hydrogen interstitial solute in the (112)[1-10] symmetric tilt grain boundary of MoSi2 with the C11b structure, one solute atom per 0.82 nm² | RPBE (remark: not checked against measurements) | Rice-Wang strengthening energy per solute atom (positive = strengthening, negative = embrittling), solute left at its as-cleaved site -0.43 eV
pristine Ru(0001), reaction [C2H3O2]* + RuCpEt(CO)2 → [C2H3O2]Ru(C5H5)Et(CO)* + CO (RuCpEt(CO)2 = dicarbonyl(cyclopentadienyl)(ethyl)ruthenium) at a full inhibitor layer of acetic acid (bound by AcOH → C2H3O2* + ½ H2; 7.6 per nm²), less one molecule per cell,, 1.57 nm² cell, gas at 10 Pa | transition-state theory on optB88-vdW//r2SCAN+rVV10 (remark: not checked against measurements; from a constrained structure, not a true saddle; the final products' energy is unknown; with estimated vibrations) | log10 of the net rate per site in s⁻¹ at 150 °C, ignoring competing reactions -29.1 | log10 of the net rate per site in s⁻¹ at 250 °C, ignoring competing reactions -24.1 | log10 of the net rate per site in s⁻¹ at 350 °C, ignoring competing reactions -20.7
dangling bond on Si back-bonded to one Ge, one O and one Si near the interface between SiO2 and Si0.5Ge0.5(001) strained to the Si lattice, 0.7 Å into the Si0.5Ge0.5 from interface 2, total charge 0, reaction: Si• + H2 → Si-H + H | r2SCAN + transition-state theory with a kT/h prefactor (remark: one path at one site in one model; the released atom ends up bonded, not free; the same calculation in HSE06 missed its lab check) | log10 of the ZPE-corrected forward rate constant in s⁻¹ at 125 °C 9.4 | log10 of the ZPE-corrected forward rate constant in s⁻¹ at 400 °C 11.1
wurtzite zinc oxide (space group P6_3mc), substitutional phosphorus impurity at the zinc site (P_{Zn}), charge +3, no free-carrier scattering, 1e20 defects/cm³, averaged over directions | r2SCAN + T-matrix and Boltzmann transport (remark: this method missed its lab check on dopants that give free carriers; the defect's scattering is probably a little low) | lattice thermal conductivity κL at room temperature for a boundary mean free path of 20 nm 7.11 W/m·K | lattice thermal conductivity κL at room temperature for a boundary mean free path of 100 nm 11.1 W/m·K | lattice thermal conductivity κL at room temperature for a boundary mean free path of 1000 nm 16.5 W/m·K
AlMe2Cl adsorbed on bare Si(100), with buckled dimers (p(2×2)), coverage 0.85 per nm², intact | RPA+rSE@PBEsol//r2SCAN+rVV10 (remark: not checked against measurements; partly dissociated, with a bond stretched by over 18%; counts from the monomer, though the vapour can be largely dimers; at best metastable, as a reacted form is lower in r2SCAN+rVV10) | adsorbate binding energy Eb (more negative = stronger binding) -1.88 eV
silanol-terminated SiO2(101) in the α-cristobalite structure, αOH = 4.9 OH/nm² (single silanols only), reaction O-Si(nPr)Cl2* + H → O-Si(nPr)Cl* + HCl (ligand's removal by a hydrogen atom; following O-H* + Si(nPr)Cl3 → O-Si(nPr)Cl2* + HCl; the grafted Si is bonded to one O of the surface), 1.63 nm² cell | RPBE//r2SCAN+rVV10 (remark: not checked against measurements) | activation barrier from the adsorbed state 0.52 eV | energy of the transition state above the separated reactants 0.56 eV | activation energy of the reverse reaction starting from the adsorbed products 0.63 eV | overall energy barrier including desorption (largest rise from any state to a later one) 0.56 eV
ZrO2 (zirconia) (space group Pca2_1), substitutional molybdenum impurity at the zirconium site (Mo_{Zr}) | r2SCAN with HSE06 band edges (remark: a charge may not be stable; the carriers may be the host's own) | minimum stable charge q_min -4 e
an O vacancy in a stack of orthorhombic Hf0.5Zr0.5O2 between TiN(111) electrodes, 4.4 Å from the electrode's outer plane at interface 1, in the orthorhombic Hf0.5Zr0.5O2, at a site bonded to 2 Hf + 1 Zr, 6.3×10¹³ per cm² | r2SCAN (remark: one site in one model; far spins add noise; not checked against measurements) | defect formation energy at the electrode Fermi level, referenced to O2 molecules 6.08 eV | O scavenging energy with the electrode interior taking up this site's O interstitially (negative = energy gain) 7.23 eV | E_scav(O), this site → pre-existing V_N in the electrode (negative = exothermic) 1.22 eV | E(O moved to nearer interface) − E(O at this site) 0.24 eV
SiHCl2 adsorbed on W(110) | r2SCAN+rVV10//rev-vdW-DF2 (remark: the same calculation in rev-vdW-DF2 missed its lab check; some starts fell apart, so it may be short-lived) | formation energy referenced to gas-phase HCl, SiH4 and H2 -4.16 eV
the Σ3 (77-5)/(-1 -1 11)[1-10] asymmetric tilt grain boundary in fcc Ir | PBEsol + Landauer transport (remark: the same calculation in r2SCAN missed its lab check) | specific resistance 0.479 fΩ m² | mean electron reflectance with the (77-5) grain as the incident side 47.3 % | mean electron reflectance with the (-1 -1 11) grain as the incident side 50.2 % | conductance per area from the Landauer formula 1.017 ×10¹⁵ S/m²
2×1-reconstructed Ge(001), otherwise H-terminated, reaction SiH2I2(g) → SiH2I* + I* (dissociative adsorption) at the two atoms of one dimer (bare Ge and bare Ge), 2.56 nm² cell | HSE06-D3(BJ)//r2SCAN+rVV10 (remark: r2SCAN+rVV10 missed its lab check on barriers) | activation barrier from the adsorbed state 0.19 eV | energy of the transition state above the separated reactants -0.74 eV | reverse barrier height Eb,rev 1.71 eV | overall barrier height, largest energy difference between any state and a later, higher one 0.19 eV
SiO2 on Si(001), Si dangling bond (backed by three Si, a model of the Pb1 centre) near the interface, 0.6 Å into the Si from interface 2, total charge 0, reaction: Si-H + NH3 → Si-NH2 + H2 | RPBE + transition-state theory with a kT/h prefactor (remark: one path at one site in one model; an end point may not be fully relaxed; more than one step, with one saddle converged; not checked against measurements) | log10(k_reverse [s⁻¹]) at 125 °C, incl. ZPE -5.1 | log10(k_reverse [s⁻¹]) at 400 °C, incl. ZPE 2.5
a 3-atom Pd cluster on bare AlN(10-10), lowest form found, unreacted with the surface | PBEsol (remark: the same calculation in r2SCAN+rVV10 missed its lab check) | energy gain per atom on clustering of isolated adatoms (positive if clustering is favorable) 0.30 eV | ΔE for detaching one adatom to infinite separation on the surface 0.50 eV | excess energy per atom relative to the bulk metal 1.08 eV | E_bind per atom, free-atom reference (positive = stable) 3.37 eV
adsorbed CH3NC(CH2)NCH2 on Si-terminated NiSi2(111) | rev-vdW-DF2 | net charge of the adsorbed species by Bader analysis -1.86 e | work function shift on adsorption at 1 adsorbate per 1.15 nm² -0.40 eV | highest adsorbate normal-mode frequency (harmonic approximation) 3001 cm⁻¹
bare Co(0001), bis(cyclopentadienyl)cobalt adsorbed on a full inhibitor layer of acetylacetone (enol) (bound by Hacac → C5H7O2* + ½ H2; 2.7 per nm²), 1.47 nm² cell, gas at 10 Pa | transition-state theory on optB88-vdW//r2SCAN+rVV10 (remark: not checked against measurements; with estimated vibrations) | log10 of the equilibrium fractional coverage by the intact molecule at 250 °C, ignoring reactions -6.0
a Si dangling bond (backed by three O) near the interface of SiO2 on Si0.75Ge0.25(001) strained to Si, 3.6 Å into the amorphous SiO2 from interface 2, total charge 0, reaction: Si• + H2 → Si-H + H | r2SCAN (remark: one path at one site in one model; the same calculation in HSE06 missed its lab check) | forward energy barrier 0.46 eV
interstitial F in amorphous In-Ga-Zn oxide (In:Ga:Zn = 3:1:2), at a site where it rests at charge -1 as a fluoride ion, with F bonded to In at 2.09 Å, In at 2.30 Å, In at 2.56 Å, Fermi level at the conduction band minimum, against ½F2 | HSE06 (relaxed in HSE06) (remark: a learned potential made the glass; not checked against measurements; one site in one model) | charged-state formation energy (q = -1) -2.73 eV
single Zn atom on freestanding 1H-phase MoSe2 monolayer with both Se atoms removed from each of two neighbouring columns, where it lands, in a periodic sheet of 77 atoms | r2SCAN+rVV10 | absolute HOMO level on the vacuum scale, atom side -5.26 eV | LUMO energy relative to the vacuum level on the atom's side -4.69 eV
In_B–V_N complex in free-standing monolayer h-BN | HSE06 (remark: such values missed their lab check) | trap level Et − Ev (+/0) 1.55 eV | (+1/0) transition level referenced to vacuum -5.02 eV | acceptor ionization energy (0/−) 3.45 eV | (0/-1) transition level referenced to vacuum -3.11 eV
low-density a-InGaZnO4 (ρ = 5.24 g/cm³), O atom (bonded to 1 In and 2 Ga; 2.66 Å from the defect) at an O vacancy holding one H (charge -1; as H on metal; the missing O was bonded to 2 Ga and 1 Zn; nearest metals Ga at 2.0 Å, Ga at 2.2 Å, In at 2.6 Å, Zn at 2.6 Å and Ga at 3.3 Å) | r2SCAN (remark: such values missed their lab check; a learned potential made the glass; it may ionize in a larger cell; metals trap two of the electrons, and in HSE06 such forms are almost never as stable as charge +1) | ¹⁷O quadrupole coupling C_Q (eQV_zz/h) 5.24 MHz | asymmetry parameter of the nuclear quadrupole interaction 0.29
amorphous In-Ga-Zn oxide (In:Ga:Zn = 2:2:1), O atom (bonded to 1 In and 2 Ga; 1.77 Å from the defect) at interstitial H (charge -1; as a hydroxyl; nearest metals Ga at 2.3 Å, In at 2.4 Å, In at 2.4 Å, Zn at 2.5 Å and Ga at 2.5 Å) | HSE06 on r2SCAN geometries (remark: such values missed their lab check; a learned potential made the glass; it may ionize in a larger cell; metals trap two of the electrons, and in HSE06 such forms are almost never as stable as charge +1) | ¹⁷O quadrupole coupling C_Q (eQV_zz/h) 5.17 MHz
amorphous GaZnO_x (Ga/Zn = 1/1), O atom (bonded to 2 Ga and 1 Zn; 3.25 Å from the defect) at interstitial H (charge +1; as a hydroxyl; nearest metals Ga at 2.4 Å, Ga at 2.5 Å, Ga at 2.5 Å, Zn at 2.6 Å and Zn at 2.7 Å) | r2SCAN (remark: such values missed their lab check; a learned potential made the glass) | ¹⁷O quadrupole coupling C_Q (eQV_zz/h) 6.41 MHz | asymmetry parameter of the nuclear quadrupole interaction 0.44
gaseous TaCl4(OPh), name: tetrachloro(phenoxo)tantalum | ωB97X-D3(BJ) | largest Cl–Ta–O bond angle 176 °
amorphous GaZnO_x (Ga/Zn = 1/2), O atom (neighbours Ga at 1.86 Å (which has 4 O), Ga at 1.91 Å (4 O), Zn at 2.05 Å (4 O), Zn at 2.05 Å (4 O); 3.43 Å from the defect) at an O vacancy (charge +2; the missing O was bonded to 1 Ga and 2 Zn; nearest metals Zn at 2.5 Å, Zn at 2.5 Å, Ga at 2.9 Å, Ga at 3.1 Å and Ga at 3.4 Å) | r2SCAN (remark: such values missed their lab check; a learned potential made the glass; includes a lasting rearrangement of the glass) | ¹⁷O quadrupole coupling C_Q (eQV_zz/h) -2.57 MHz | asymmetry parameter of the nuclear quadrupole interaction 0.36